{"compound": "InGaZnO₄ in a low-density amorphous state at 5.53 g/cm³", "system": "Ga atom (bonded to 4 O; 2.99 Å from the defect) at an O vacancy (charge +2; the missing O was bonded to 2 In and 1 Ga; nearest metals In at 2.5 Å, Ga at 3.0 Å, In at 3.0 Å, Zn at 3.1 Å and In at 3.3 Å)", "method": "r²SCAN", "remark": "not checked against measurements; a learned potential made the glass; without the cell's charged background, about 0.2 eV higher per unit of positive charge; with the core hole its sign may differ", "initial-state Ga 1s core-level shift (CLS) from the mean Ga binding energy in the defect-free film [eV]": 0.12, "initial-state ΔBE(Ga 1s) vs. the same atom without the defect [eV]": 0.20}